Calculated properties

Crystal & Case & Functional & Remark & Result \\
\hline
amorphous SiO2 & reaction Si-O + CH3OH → Si-OCH3 + H-O of one molecule with one Si-O bond, at one 1.61 Å bond picked as typical, with the attacked Si bonded to 4 O, and the leaving O to 2 Si at an angle of 158° to the bond & r2SCAN+rVV10 & this method missed its lab check on reaction energies; a learned potential made the glass & ΔrE relative to the infinitely separated molecule and glass, negative if exoergic 0.41 eV \\
the reaction NO* → N* + O* on Si-terminated Mo3Si(110) & - & r2SCAN+rVV10//rev-vdW-DF2 & not checked against measurements & ΔE of reaction with adsorbates at infinite separation -2.21 eV \\
Cl-terminated Si0.5Ge0.5(100)-(2×1) surface with one Cl per dimer atom & etch step (*Si)2(*SiCl)GeCl → the surface without it + GeCl2(g) (GeCl2 leaving, with its neighbour's Cl), initial bond lengths at one Ge site: Ge–Cl 2.16 Å, Ge–Si 2.40, 2.41, 2.46 Å, cell area 1.22 nm² & HSE06-D3(BJ)//r2SCAN+rVV10 & r2SCAN+rVV10 missed its lab check on desorption; for the first to leave a perfect terrace; one random arrangement of the alloy; other bonds change too & overall reaction energy to the desorbed products 4.82 eV \\
elementary step hfac* → CF2C(O)CHC(CF3)O* + F* over Ru(0001) & hfac: hexafluoroacetylacetonate & r2SCAN+rVV10//rev-vdW-DF2 & not checked against measurements & ΔE of reaction with adsorbates at infinite separation -0.53 eV \\
cyclo[BBB](ad) → BBB(ad) isomerization at the Ir(211) surface & - & RPBE//rev-vdW-DF2 & not checked against measurements & ΔE of reaction with adsorbates at infinite separation -0.67 eV \\
surface decomposition of CH3CH2CH3* to CH3CH2CH2* + H* on the Si termination of tetragonal-phase MoSi2(112) & - & RPBE//rev-vdW-DF2 & not checked against measurements & ΔE of reaction with adsorbates at infinite separation -0.58 eV \\
β-Si3N4(0001) with a mixed termination of 6.0 NH2 nm⁻² and 6.0 NH nm⁻² & etch step (*N)2ZrF2 + HCl(g) → (*N)ZrClF2 + *NH (HCl breaking the Zr-N back bond; once the site has reacted with 1 HF; Zr in place of the reacting Si atom; the site also has a dative bond to *NH; the site also has a dative bond to *NH2), supercell cross-section 1.50 nm² & r2SCAN+rVV10 & not checked against measurements; other bonds change too & reaction energy E_rxn of product formation at the best site located, referenced to infinitely separated reactants -1.24 eV \\
hydrogenated amorphous silicon carbonitride (SiCN:H) with 39% H (modelled as Si36N22C28H54) & reaction Si-N + CH3OH → Si-OCH3 + H-N of one molecule with one Si-N bond, at one 1.77 Å bond picked as typical, with the attacked Si bonded to 1 N and 3 C, and the leaving N to 3 Si at angles of 113° and 119° to the bond & rev-vdW-DF2 on r2SCAN+rVV10 geometries & the same calculation in r2SCAN+rVV10 missed its lab check on reaction energies; the glass is a bond-switching model & ΔrE relative to the infinitely separated molecule and glass, negative if exoergic 0.50 eV \\
amorphous HfO2 with 6.7 OH per nm² & reaction [C2H3O2]* + HfCp2Me2 → Me* + [C2H3O2]Hf(C5H5)2Me* (HfCp2Me2 = bis(cyclopentadienyl)dimethylhafnium) at a full inhibitor layer of acetic acid (bound by AcOH + OH* → C2H3O2* + H2O; 6.7 per nm²), 1.19 nm² cell & optB88-vdW//r2SCAN+rVV10 & not checked against measurements; one patch of a glass that a learned potential made & ΔE, separated reactants → adsorbed products 0.72 eV \\
cleavage of iodine from surface-bound AlH3I, with AlH3 and I both staying adsorbed, on θ-CuAl2(001) terminated by aluminum & - & RPBE//rev-vdW-DF2 & this method puts whole depositions too far uphill & ΔE of reaction with adsorbates at infinite separation 0.11 eV \\
bare Mo(110) & reaction SiH2(NEt2)2 → C8H21N2Si* + H* (by C-H scission; SiH2(NEt2)2 = bis(diethylamino)silane), 1.12 nm² cell & optB88-vdW//r2SCAN+rVV10 & not checked against measurements & ΔE, separated reactants → adsorbed products -3.54 eV \\
reaction AlCl3* + CoCl2* → AlCl4* + CoCl* on the Al/Co-terminated CoAl(110) surface & - & RPBE//rev-vdW-DF2 & this method puts whole depositions too far uphill; a bond is so stretched that an adsorbate may be little more than its pieces; the program warned about an electronic state & ΔE of reaction with adsorbates at infinite separation -0.69 eV \\
surface step WF* + H* → W* + HF* on a W(110) surface & - & rev-vdW-DF2 & this method puts whole depositions too far uphill & ΔE of reaction with adsorbates at infinite separation 2.24 eV \\
*C2H5 → *CH3 + *CH2 on the Al-terminated (110) facet of Al3Ta & - & rev-vdW-DF2 & not checked against measurements & ΔE of reaction with adsorbates at infinite separation 0.18 eV \\
a-ZrSiO4 & reaction Si-O + H2O → Si-OH + H-O of one molecule with one Si-O bond, at one 1.64 Å bond between the attacked Si (bonded to 4 O) and the leaving O (bonded to 1 Si and 2 Zr, at 100° and 137° to the bond), selected for its low transition state & rev-vdW-DF2 on r2SCAN+rVV10 geometries & the same calculation in r2SCAN+rVV10 missed its lab check on reaction energies; a learned potential made the glass; other bonds change too; the search is unsure in glasses with a metal; the attacked bond doesn't fully break & ΔrE relative to the infinitely separated molecule and glass, negative if exoergic -0.44 eV \\
reaction Hacac* → acac* + H* on Al/Ir-terminated IrAl(110) & Hacac: acetylacetone (enol), acac: acetylacetonate & rev-vdW-DF2 & not checked against measurements & ΔE of reaction with adsorbates at infinite separation -0.53 eV \\
H-terminated Si(100)-(2×1), one H per surface dimer atom & reaction Ru(chd)(CO)3 → Ru(chd)(CO)2* + CO (Ru(chd)(CO)3 = tricarbonyl(1,3-cyclohexadiene)ruthenium), simulation cell cross-section 1.18 nm² & r2SCAN+rVV10 & not checked against measurements & ΔE, separated reactants → adsorbed products 0.35 eV; net reaction energy with reactants and products at infinite separation 0.49 eV; desorption energy of the gaseous by-product 0.14 eV \\
Cu (111), bare & reaction C3H7Cl2Si* → C3H7* + Cl2Si* at a full inhibitor layer of trichloro(propyl)silane (bound by Si(nPr)Cl3 → SiC3H7Cl2* + Cl*; 2.0 per nm²), simulation cell cross-section 1.48 nm² & optB88-vdW//r2SCAN+rVV10 & r2SCAN+rVV10 missed its lab check on layers' densities and losses; the products may lie far above their lowest places & reaction energy with products adsorbed 1.52 eV \\
reaction Rh(EtCp)* → Rh* + (EtCp)* on Rh(211) & - & RPBE//rev-vdW-DF2 & this method puts whole depositions too far uphill & ΔE of reaction with adsorbates at infinite separation 0.12 eV \\
bare (100) facet of TiC & etch step ClF3(g) → ClF (on 1 Ti) + 2 F (each on 1 Ti) (ClF3 breaking its Cl-F bond), 1.21 nm^2 surface supercell & rev-vdW-DF2//r2SCAN+rVV10 & not checked against measurements & reaction energy ΔEr from the isolated reactants to the product -4.96 eV \\
Al(111) with 0.9 Br per nm² on its terrace & etch step *AlBr2 + *Br → AlBr3(g) (the Al is an adatom, and takes Br from the terrace), 1.10 nm² cell & RPBE//r2SCAN+rVV10 & not checked against measurements & overall reaction energy to the desorbed products 0.26 eV; surface reaction energy before product desorption -0.24 eV; product desorption energy 0.51 eV \\
amorphous Ta2O5 with 4.7 OH per nm² & reaction O-[C3H9Si]* + Ru(EtCp)2 → O-Ru(EtCp)* + [C3H9Si]EtCp (Ru(EtCp)2 = bis(ethylcyclopentadienyl)ruthenium) at a full inhibitor layer of (dimethylamino)trimethylsilane (bound by SiMe3(NMe2) + H* → SiC3H9* + C2H7N; 3.9 per nm²), less one molecule per cell,, 1.27 nm² cell & rev-vdW-DF2//r2SCAN+rVV10 & not checked against measurements; one patch of a glass that a learned potential made; the slab has a lower form & ΔE, separated reactants → adsorbed products 2.03 eV; net reaction energy with reactants and products at infinite separation 2.83 eV \\
reaction Ti(N(CH3)2)Cl2* → Ti(N(CH3)2)Cl* + Cl* on Al-terminated Al3Ti(110) & - & optB88-vdW//rev-vdW-DF2 & this method puts whole depositions too far uphill; the program warned about an electronic state & ΔE of reaction with adsorbates at infinite separation 0.39 eV \\
reaction CpH* → (Cp)* + H* on Si-terminated MnP-type RhSi(011) (axes b < a < c) & - & rev-vdW-DF2 & not checked against measurements & ΔE of reaction with adsorbates at infinite separation 0.48 eV \\